* dissociation of adsorbed CH3I into adsorbed CH3 and I on the Al/Ir-terminated IrAl(110) surface: harmonic transition-state theory on rev-vdW-DF2 (remark: this method missed its lab check on barriers) log10(k_f/s⁻¹) at 200 °C 4.4, log10(k_f/s⁻¹) at 300 °C 5.9, log10(k_f/s⁻¹) at 400 °C 7.0, log₁₀(k_−1/s⁻¹), reverse step, per site with θ = 1 for each reacting adsorbate, T = 300 °C -4.3, common logarithm of the reaction probability per molecule striking the surface from the gas at 300 °C -1.8
* reaction (Cp)* → CHCHCHCHCH* on Si-terminated NiSi2(111): harmonic transition-state theory on rev-vdW-DF2 (remark: this method missed its lab check on barriers) log10(k_f/s⁻¹) at 200 °C -4.8, log10(k_f/s⁻¹) at 300 °C -1.9, log10(k_f/s⁻¹) at 400 °C 0.2, log₁₀ of the backward rate constant k_b (s⁻¹) at 300 °C 2.6
* CF3C(O)CC(CF3)O* dissociation to CF2C(O)CC(CF3)O* + F* at the (211) surface of rhodium: harmonic transition-state theory on r²SCAN+rVV10//rev-vdW-DF2 (remark: the same calculation in rev-vdW-DF2 missed its lab check on barriers; the slab's lower magnetic state isn't used) log10(k_f/s⁻¹) at 200 °C 2.9, log10(k_f/s⁻¹) at 300 °C 4.8, log10(k_f/s⁻¹) at 400 °C 6.1, log₁₀(k_−1/s⁻¹), reverse step, per site with θ = 1 for each reacting adsorbate, T = 300 °C -4.1
* MoOCl2* dissociation to MoCl2* + O* at the (321) surface of molybdenum: harmonic transition-state theory on RPBE//rev-vdW-DF2 log10(k_f/s⁻¹) at 200 °C 10.3, log10(k_f/s⁻¹) at 300 °C 10.8, log10(k_f/s⁻¹) at 400 °C 11.1, log₁₀(k_−1/s⁻¹), reverse step, per site with θ = 1 for each reacting adsorbate, T = 300 °C 5.3
* the reaction SiHCH3* → SiCH3* + H* on Si-terminated Mo3Si(110): harmonic transition-state theory on r²SCAN+rVV10//rev-vdW-DF2 (remark: the same calculation in rev-vdW-DF2 missed its lab check on barriers) log10(k_f/s⁻¹) at 200 °C 11.0, log10(k_f/s⁻¹) at 300 °C 11.5, log10(k_f/s⁻¹) at 400 °C 11.8
* reaction Ir(CH2CHCHCH2)(Cp)* → Ir(CH2CHCHCH2)* + (Cp)* on Ir(211): harmonic transition-state theory on r²SCAN+rVV10//rev-vdW-DF2 (remark: the same calculation in rev-vdW-DF2 missed its lab check on barriers; the saddle has no imaginary mode on a rigid slab; the barrier may be far too high, as the path may not begin at the reactant's lowest pose; DFT didn't follow the whole path) log10(k_f/s⁻¹) at 200 °C 2.4, log10(k_f/s⁻¹) at 300 °C 4.2, log10(k_f/s⁻¹) at 400 °C 5.5, log₁₀(k_−1/s⁻¹), reverse step, per site with θ = 1 for each reacting adsorbate, T = 300 °C -12.8, common logarithm of the reaction probability per molecule striking the surface from the gas at 300 °C 0.0
* SiH2I2* dissociation to SiHI2* + H* at the (111) surface of copper: harmonic transition-state theory on r²SCAN+rVV10//rev-vdW-DF2 (remark: the same calculation in rev-vdW-DF2 missed its lab check on barriers; an adsorbate has partly split; the barrier may be far too high, as the path may not begin at the reactant's lowest pose; it probably has a faster way to split; only an estimate, as no saddle converged; a reactant or product has no intact minimum) log10(k_f/s⁻¹) at 200 °C 8.5, log10(k_f/s⁻¹) at 300 °C 9.3, log10(k_f/s⁻¹) at 400 °C 9.9
* reaction Cu(hfac)* → Cu(CF3C(O)CC(CF3)O)* + H* on Al-terminated θ-CuAl2(001), hfac: hexafluoroacetylacetonate: harmonic transition-state theory on RPBE//rev-vdW-DF2 (remark: the barrier may be too low, as DFT didn't follow the whole path) log10(k_f/s⁻¹) at 200 °C -7.9, log10(k_f/s⁻¹) at 300 °C -4.1, log10(k_f/s⁻¹) at 400 °C -1.4, log₁₀(k_−1/s⁻¹), reverse step, per site with θ = 1 for each reacting adsorbate, T = 300 °C 1.5
* dissociation of adsorbed SiClCH2CHCH2 into adsorbed SiCH2CHCH2 and Cl on the Ni/Si-terminated NiSi(111) surface: harmonic transition-state theory on optB88-vdW//rev-vdW-DF2 (remark: the same calculation in rev-vdW-DF2 missed its lab check on barriers; the surface itself rearranges) log10(k_f/s⁻¹) at 200 °C 9.8, log10(k_f/s⁻¹) at 300 °C 10.4, log10(k_f/s⁻¹) at 400 °C 10.7
* reaction TiNCl2* + H* → TiNCl* + HCl* on the N/Ti-terminated TiN(100) surface: harmonic transition-state theory on rev-vdW-DF2 (remark: this method missed its lab check on barriers; freeing the products takes more than this barrier; only an estimate, as no saddle converged; a reactant or product has no intact minimum) base-10 logarithm of the per-site forward rate constant in s⁻¹ at 200 °C and unit coverages -11.5, base-10 logarithm of the per-site forward rate constant in s⁻¹ at 300 °C and unit coverages -6.9, base-10 logarithm of the per-site forward rate constant in s⁻¹ at 400 °C and unit coverages -3.7
* dissociation of adsorbed SiBrCl into SiCl* and Br* on Si-terminated t-WSi2(112) (tetragonal): harmonic transition-state theory on RPBE//rev-vdW-DF2 log10(k_f/s⁻¹) at 200 °C 10.4, log10(k_f/s⁻¹) at 300 °C 10.7, log10(k_f/s⁻¹) at 400 °C 11.0, log₁₀(k_−1/s⁻¹), reverse step, per site with θ = 1 for each reacting adsorbate, T = 300 °C 7.1
* elementary step Al(CH3)2* + * → Al(CH3)* + CH3* on Al-terminated Al3Ti(110): harmonic transition-state theory on optB88-vdW//rev-vdW-DF2 (remark: the same calculation in rev-vdW-DF2 missed its lab check on barriers; no saddle, as the path falls straight to the products) log10(k_f/s⁻¹) at 200 °C 11.7, log10(k_f/s⁻¹) at 300 °C 11.8, log10(k_f/s⁻¹) at 400 °C 11.8, log₁₀(k_−1/s⁻¹), reverse step, per site with θ = 1 for each reacting adsorbate, T = 300 °C 11.4
* step Al(Me-amd)(CH3)_ad → Al(Me-amd)_ad + CH3_ad on the Al/Sc-terminated Al3Sc(111) slab, Me-amd: N,N'-dimethylacetamidinate: harmonic transition-state theory on RPBE//rev-vdW-DF2 log10(k_f/s⁻¹) at 200 °C 3.4, log10(k_f/s⁻¹) at 300 °C 5.0, log10(k_f/s⁻¹) at 400 °C 6.2, log₁₀(k_−1/s⁻¹), reverse step, per site with θ = 1 for each reacting adsorbate, T = 300 °C 9.6
* surface reaction pentane-2,4-dionate(a) → CH3CCHC(CH3)O(a) + O(a) over Al/Co-terminated CoAl(110), acac: acetylacetonate: harmonic transition-state theory on optB88-vdW//rev-vdW-DF2 (remark: the same calculation in rev-vdW-DF2 missed its lab check on barriers) log10(k_f/s⁻¹) at 200 °C 8.8, log10(k_f/s⁻¹) at 300 °C 9.6, log10(k_f/s⁻¹) at 400 °C 10.1, log₁₀(k_−1/s⁻¹), reverse step, per site with θ = 1 for each reacting adsorbate, T = 300 °C 5.8
* dissociation step CH3C(C)CH2(ad) → CH2CC(ad) + CH3(ad) on β-Mo2N(001) with mixed Mo/N termination: harmonic transition-state theory on r²SCAN+rVV10//rev-vdW-DF2 (remark: the same calculation in rev-vdW-DF2 missed its lab check on barriers) log10(k_f/s⁻¹) at 200 °C 3.3, log10(k_f/s⁻¹) at 300 °C 5.0, log10(k_f/s⁻¹) at 400 °C 6.3
* splitting of chemisorbed SiClN(CH3)2 into adsorbed SiN(CH3)2 and a chlorine adatom on Si-terminated CoSi2(111): harmonic transition-state theory on r²SCAN+rVV10//rev-vdW-DF2 (remark: the same calculation in rev-vdW-DF2 missed its lab check on barriers; no saddle was found on the path) log10(k_f/s⁻¹) at 200 °C 7.3, log10(k_f/s⁻¹) at 300 °C 8.8, log10(k_f/s⁻¹) at 400 °C 9.8, log₁₀(k_−1/s⁻¹), reverse step, per site with θ = 1 for each reacting adsorbate, T = 300 °C 8.2